Crystal & Space group & System & Method & Remark & Result \\
\hline
orthorhombic Ni$_{3}$Pt$_{4}$In & Pmmm, orthorhombic & - & PBEsol+DMFT & - & maximum dynamically screened moment of a d shell in the paramagnetic state 0.426 μB; largest unscreened (instantaneous) d-shell local moment 1.059 μB; quasiparticle mass enhancement 1.889 \\
monoclinic In$_{5}$NP$_{4}$ & Cm, monoclinic & neutral V$_{\mathrm{In}}$ (site 2 of 5), 30-atom cell & optPBE-vdW & doubtful: the moment doesn't fit the electron count, so bands are partly filled on this k-mesh & cell spin magnetic moment 0.778 μB; largest local magnetic moment (spin contribution) 0.095 μB \\
La2Ti3MnB4 & C222 & - & MACE-MPA-0 (machine-learned potential) & - & incompressibility 69 GPa \\
trigonal Y$_{3}$Pd$_{2}$Sn$_{3}$ & P31m, trigonal & Co$_{\mathrm{Pd}}$, 1 in 6 & DFT-HSE06 & - & density of states N(E) averaged over approximately E$_{F}$ ± 0.4 eV 0.379 states/eV per atom \\
monoclinic Cr$_{5}$Mn(110) surface & C2/m, monoclinic & 10.6 Å film & DFT (LDA) & doubtful: it includes the strain energy of another functional's geometry & surface formation energy 4.1 J/m2 \\
monoclinic RbSO₂H & C2/m, no. 12 & point defect V_Rb⁰ (10-fold site), supercell size: 40 atoms, reference: pure elements & BEEF-vdW & doubtful: it includes the strain energy of another functional's geometry & energy of formation 4.4 eV \\
tetragonal Mg$_{4}$ZnGa(110) surface & P4/mmm, tetragonal & 9.2 Å film & vdW-DF-C09 & doubtful & density of states N(E) averaged over approximately E$_{F}$ ± 0.2 eV 0.340 states/eV per atom \\
Sc$_{2}$O & - & film, in (101) orientation,, about 12 Å thick, with Ga for the outermost Sc & DFT-PBEsol & - & density of states N(E) averaged over approximately E$_{F}$ ± 0.2 eV 0.629 states/eV per atom \\
trigonal Pd$_{6}$SiSb$_{2}$ & P31m, trigonal & Pb$_{\mathrm{Sb}}$, 1 in 12 & DFT-r2SCAN & - & substitution energy 0.2 eV \\
tetragonal ErBi$_{2}$O$_{4}$I & P4/mmm, tetragonal & neutral I$_{\mathrm{Bi}}$, 32-atom cell & DFT-PBEsol & - & average outward displacement of the defect's nearest neighbors 0.099 Å; maximum change in position of a host atom 0.114 Å \\
monoclinic NdSBr & P2$_{1}$/c, monoclinic & - & DFT-r2SCAN & - & largest local magnetic moment (spin contribution) 2.704 μB \\
VPd3 & Pm-3m & Sr substituting for V, 1 in 8 & DFT-r2SCAN & - & density of states N(E) averaged over approximately E$_{F}$ ± 0.4 eV 0.848 states/eV per atom; spin polarisation near the Fermi level 51.60 %; cell spin magnetic moment 9.953 μB; largest local magnetic moment (spin contribution) 1.752 μB \\